Computed values

We ran r2SCAN on a Ni atom occupying a B lattice site in hexagonal Ca3BPO3 (#194) (on 1 of 6 sublattice sites) and found that its unit-cell edge length a is 5.118 angstrom, its c-axis length is 11.83 angstrom, its average nearest-neighbor distance at the 3-coordinate dopant site is 1.873 angstrom and its atomic volume change ΔΩ/Ω0 is 2.264 %.